We ran r²SCAN+rVV10 on KNa2IrBr6 (No. 146) and found that its energy separation between the two highest valence bands is 0.00 eV.
When Tl2UZrO6 (No. 225) is calculated with r²SCAN, the energy separation between the two highest valence bands is 0.67 eV.
We ran r²SCAN+rVV10 on RbNaAsH (No. 156) and found that its energy separation between the two highest valence bands is 0.00 eV.
When NaSeH (No. 160) is calculated with r²SCAN, the energy separation between the two highest valence bands is 0.00 eV.
When C13H20BrNO4 (No. 2) is calculated with r²SCAN+rVV10, the energy separation between the two highest valence bands is 0.07 eV.
We ran r²SCAN+rVV10 on Cs2AgNdI6 (No. 164) and found that its energy separation between the two highest valence bands is 0.00 eV.
We ran r²SCAN+rVV10 on Er7IrI12 (No. 148) and found that its energy separation between the two highest valence bands is 0.00 eV.
When WSb2O6 (No. 41) is calculated with r²SCAN, the energy separation between the two highest valence bands is 0.28 eV.